PET-OMAD-S (machine-learned potential) run on GeSi3 [No. 164] finished: Hill shear modulus = 47.97 GPa, isotropic Young's modulus in the Voigt–Reuss–Hill (VRH) scheme = 120.6 GPa, single-crystal elastic constant C11 = 150.2 GPa, single-crystal elastic constant C12 = 55.26 GPa, single-crystal elastic constant C13 = 38.06 GPa, single-crystal elastic constant C33 = 181.4 GPa
rVV10 run on InSb3SeTe5 [No. 6] finished: Hill shear modulus = 14.60 GPa, isotropic Young's modulus in the Voigt–Reuss–Hill (VRH) scheme = 38.33 GPa, Hill-averaged Poisson ratio = 0.313